Simulation summary

When the (101̄1) face of rhombohedral Sr₂AuTe (strontium gold telluride) (space group R3̄m) is calculated with r²SCAN+rVV10, the vacuum work function is 2.9 eV.